formula	symmetry	system	method	remark	result	observed
Ga7P6Sb	R3m	neutral Ga antisite on the P site (site 2 of 6), 42 atoms per supercell, pure elements as reference	MACE-MPA-0 (machine-learned potential)	-	E_f 1.45 eV	-
Tl3Cd2I7(010)	Pbam	22.1 Å slab	DFT-LDA	-	electron affinity (EA) 4.05 eV	-
CdInSbSe	-	(11-20)-cut slab, thickness ≈ 9 Å, indices referred to the ordered cell, Bi substituted for the outermost Sb	DFT (r2SCAN)	-	electron affinity (EA) 3.60 eV	-
V2RhPt	Cmmm	neutral Pt antisite on the Rh site, 32-site supercell	HSEsol	-	density of electronic states g(E) within roughly 0.4 eV on either side of the Fermi level 0.626 states/eV per atom	-
CrPO5	P4/n	-	DFT-LDA	doubtful	harmonic mean of the directional hole effective masses 4.779 m₀	-
Ba2MgZn3Si4	P-4m2	Li substituting for Zn (4-fold site), 1 in 12	SG4	-	density of electronic states g(E) within roughly 0.4 eV on either side of the Fermi level 0.282 states/eV per atom	-
Fe2Si	P-3m1	vanadium atom occupying a Fe lattice site (next to 2 Fe and 6 Si), 1 out of 24	DFT (PBEsol)	-	cell length a 3.901 Å; lattice constant c 4.791 Å; mean distance between the dopant and its 8 nearest neighbours 2.460 Å; relative change in volume per atom 1.224 %	-
CaSnO3	P2_1/c	-	DFT-LDA	-	calculated max. energy gap near E_F 2.441 eV; calculated energy gap between occupied and unoccupied states 2.441 eV	CaSnO3 (orthorhombic perovskite, Pnma): band gap 4.4 eV
TaPt	P4/nmm	-	hybrid DFT (HSE06)	-	density of electronic states g(E) within roughly 0.4 eV on either side of the Fermi level 0.349 states/eV per atom	-
MgNi4P2(10-11)	R-3m	9.7 Å slab	DFT (r2SCAN)	-	surface energy γ 1.56 J m-2	-
Ni2CuS6	C2/m	-	r2SCAN+rVV10	-	density of electronic states g(E) within roughly 0.4 eV on either side of the Fermi level 0.538 states/eV per atom	-
Nb4Ru	C2/m	(110) surface, 12.7 Å film	hybrid DFT (HSE06)	doubtful: it includes the strain energy of another functional's geometry	surface energy γ 2.79 J m-2	-